First-principles data

Pb2Se3 in R-3c, No. 167, (0001) biaxial strain, ε = +0.5% / LDA / density of states within about 0.2 eV of the Fermi energy 0.872 states/eV per atom
PuNTe in P4/nmm / rVV10 / density of states within about 0.2 eV of the Fermi energy 1.274 states/eV per atom / spin polarization near the Fermi level 64.69 % / largest on-site spin moment 4.069 μB
MgGaZn2 in Pmma, No. 51 / optB88-vdW / density of states within about 0.2 eV of the Fermi energy 0.302 states/eV per atom
PbMgBa6O2 in Fm-3m, No. 225, (001) biaxial strain, ε = +1% / AM05 / density of states within about 0.2 eV of the Fermi energy 0.978 states/eV per atom
ScTe in P63/mmc, No. 194, (10-10) biaxial strain, ε = +0.75% / PBEsol / density of states within about 0.2 eV of the Fermi energy 0.549 states/eV per atom / E(ε) − E(0) 0.689 meV per atom / average in-plane stress (tensile positive) 0.747 GPa
Sc5SiS4 in I4/m, No. 87 / HISS / density of states within about 0.2 eV of the Fermi energy 0.336 states/eV per atom
InHgPdPt in Pmmm, No. 47 / PBEsol / density of states within about 0.2 eV of the Fermi energy 0.431 states/eV per atom / mean Fermi velocity ⟨vF⟩ 6.825 10⁵ m/s
MoTiCN in P4/mmm, No. 123, same cell size and shape as TiZrCN / optB88-vdW / density of states within about 0.2 eV of the Fermi energy 0.654 states/eV per atom / mean Fermi velocity ⟨vF⟩ 4.975 10⁵ m/s
Nb3TiCN3 in P3m1, No. 156, [11-20] axis strained uniaxially by -3.6% / r2SCAN / density of states within about 0.2 eV of the Fermi energy 0.385 states/eV per atom / E(ε) − E(0) 13.98 meV per atom / axial stress under uniaxial loading (tensile positive) -12.04 GPa
NiGe in P213, No. 198, [111] axis strained uniaxially by +2% / PBEsol (remark: doubtful: the average over energy may be far from the value at the Fermi level itself, and can even change the other way) / density of states within about 0.2 eV of the Fermi energy 0.418 states/eV per atom
EuMg2La in Fm-3m / BLYP+U+SOC / density of states within about 0.2 eV of the Fermi energy 1.027 states/eV per atom / largest on-site spin moment 6.756 μB / largest orbital moment magnitude on any atom 0.029 μB
Hf4B2GeZn in P-6m2, No. 187, same cell size and shape as Hf4C2GeZn / PBEsol / density of states within about 0.2 eV of the Fermi energy 0.571 states/eV per atom